DFT results

Compound; Case; Theory; Remark; E_a relative to separately adsorbed reactants [eV]
reaction Ir(cod)* + O* → Ir* + cyclo[CH(O)CH2CH2CHCHCH2CH2CH]* on Ir(111); cod: 1,5-cyclooctadiene; RPBE//rev-vdW-DF2; only an estimate, as no saddle converged; 3.92
the reaction Ru(EtCp)2* + O* → Ru(cyclo[C(CH2CH3)CCHCHCH])(EtCp)* + OH* on Ru(10-15); -; optB88-vdW//rev-vdW-DF2; the same calculation in rev-vdW-DF2 missed its lab check; 1.29
SiH4* + Cl* → SiH3* + HCl* on Rh(111) predosed to 6.0 Cl per nm²; 1.01 nm² cell; rev-vdW-DF2; "this method missed its lab check on clean surfaces' barriers; a pose with a barely broken bond is lower; an adsorbed state may be short-lived; it may split as it lands"; 0.66
conversion of adsorbed MoF6 and adsorbed boron into adsorbed MoF5 and adsorbed BF on Mo(110); -; RPBE//rev-vdW-DF2; "an adsorbed state has a lower form, perhaps behind a barrier; further bonds break past the saddle"; 0.62
reaction Al(N(CH3)2)* + H* → Al* + HN(CH3)2* on Al-terminated γ-TiAl(110); -; r2SCAN+rVV10//rev-vdW-DF2; "the same calculation in rev-vdW-DF2 missed its lab check; the slab's lower magnetic state isn't used"; 1.84
reaction NiCl2* + SiI3* → NiCl* + SiClI3* on Ni-terminated δ-Ni2Si(100) (axes b < a < c); -; optB88-vdW//rev-vdW-DF2; "the same calculation in rev-vdW-DF2 missed its lab check; the path may rise further; only an estimate, as no saddle converged; further bonds break past the saddle; the top lies below the separated reactants or products"; 1.02